formula; symmetry; system; theory; calculated minimum direct band gap [eV]; lab value
Na3Cl2Br; #139; +3% biaxial strain in the (110) plane; GW (G0W0@PBE); 7.297; -
Si5GeN8; Pm; -; HSE06; 5.633; -
rock-salt lithium chloride; -; +1.6% uniaxial strain along [001]; LDA (VWN); 6.143; unstrained LiCl (Fm-3m): band gap = 9.5 eV (approximate, exciton absorption not clearly separated, optical absorption)
zinc-blende ZnO; -; -1.5% biaxial strain in the (111) plane; HSE06; 2.312; unstrained ZnO (zinc blende, F-43m): band gap = 3.27 eV
ordered InSe0.5S0.5; #11; -; r2SCAN+D3(BJ); 1.585; -
Mg4CdZnO6; P2/m; -; HSE06@PBE; 4.218; -
Cs4SeS4; P-43m; +1.5% biaxial strain in the (111) plane; HSE06@PBE; 2.047; -
HfPtSSe3; -; sheet; HSE06@PBE; 1.750; -
ordered Ge1.5Si1.5N4; #5; -2% uniaxial strain along [001]; HSE06@PBE; 4.600; -
TiPBr; P3m1; -1.5% biaxial strain in the (0001) plane; GW (G0W0@PBE); 1.803; -
InScO3; #12; -; PBE; 2.990; -
ordered PbS0.25Se0.25Te0.5; #10; -; HSE03; 0.925; -